NaAgIn2Se4 (P2/c); HSE06; calculated band gap 0.85 eV
Ru2ZrSi (Fm-3m); HSE06; calculated band gap 0.93 eV
Li2CaSnS4 (I-42m); TASK; calculated band gap 3.47 eV
ReTe2 (P-1); HSE06; calculated band gap 0.71 eV
Rb2ZnGaAs2Br (I-4m2); HSE06; calculated band gap 0.28 eV
NaMo3Tc3Te6Se2 (R3); HSE06; calculated band gap 1.19 eV
fluorite-type PtAl2; r2SCAN; calculated band gap 0.00 eV [measured: band gap 0 eV (a metal, no gap)]
CsGe2Cl5 (Pmn2_1); HSE06; calculated band gap 3.48 eV
tetragonal scheelite BiVO4; HSE06; calculated band gap 3.24 eV
Be2SnSiP4 (P-4m2); DD-r²SCANH with spin-orbit coupling; calculated band gap 1.36 eV
Rh2O3 (R-3c); r2SCAN; calculated band gap 0.98 eV [measured: band gap 1.4 eV (I)]
SrThRu8P24 (Pm-3); HSE06; calculated band gap 0.13 eV